DFT results

With PET-OMat-S (machine-learned potential), we obtain for IrNi2ZnB [P4/mmm] (remark: without LO-TO splitting) a highest zone-center phonon frequency of 713 cm-1.